Simulation summary

Task: estimate the LDA result for Ag₈Ta (#139) ((001)-plane biaxial strain: +1.6%).
Answer: calculated Eg 0.00 eV

Q: What does HSE06 give for Pt₂Np (#227)?
A: The calculated Eg is 0.00 eV.